Compound & Space group & Theory & Result \\
\hline
CaZrAs2 & R-3m & BLYP & density of states within about 0.2 eV of the Fermi level 0.146 states/eV per atom \\
simple cubic As & - & PBE & density of states within about 0.2 eV of the Fermi level 0.420 states/eV per atom; mean Fermi velocity 16.30 10⁵ m/s \\